DFT results

amorphous InGaZnO_x (In/Ga/Zn molar ratio 4/2/3), O atom (of those within 4 Å) whose 1s level changes most at an O vacancy (charge +2) / LAK with a full core hole on r2SCAN geometries (remark: such values missed their lab check; a learned potential made the glass; some sites aren't minima in HSE06; some sites include a lasting rearrangement of the glass) / scatter (1σ) of the shift of the centroid of the O K-edge absorption (over 24 sites) 0.20 eV / shift of the centroid of the O K-edge absorption (relative to the same atom without the defect, mean over the 5 sites where it's bonded to 2 In, 1 Ga and 1 Zn) 0.03 eV / shift of the centroid of the O K-edge absorption (relative to the same atom without the defect, mean over the 3 sites where it's bonded to 3 In) -0.08 eV / shift of the centroid of the O K-edge absorption (relative to the same atom without the defect, mean over the 3 sites where it's bonded to 3 In and 1 Zn) -0.12 eV